{"formula": "rubidium copper trifluoride", "sg": "#140", "case": "at a temperature of 300 K", "xc": "DFT-r2SCAN", "frequency below which heat is carried in 100 nm grains (50%) [cm-1]": 76, "frequency below which heat is carried in 100 nm grains (90%) [cm-1]": 299}
{"formula": "CaPtF6", "sg": "R-3", "case": "at 300 K", "xc": "DFT-r2SCAN", "frequency below which heat is carried in 100 nm grains (50%) [cm-1]": 45, "frequency below which heat is carried in 100 nm grains (90%) [cm-1]": 249}
{"formula": "RbNdO2", "sg": "#166", "case": "at a temperature of 300 K", "xc": "DFT-r2SCAN", "frequency below which heat is carried in 100 nm grains (50%) [cm-1]": 90, "frequency below which heat is carried in 100 nm grains (90%) [cm-1]": 180}
{"formula": "PtP2O6", "sg": "#53", "case": "at a temperature of 600 K", "xc": "DFT-r2SCAN", "frequency below which heat is carried in 100 nm grains (50%) [cm-1]": 80, "frequency below which heat is carried in 100 nm grains (90%) [cm-1]": 223}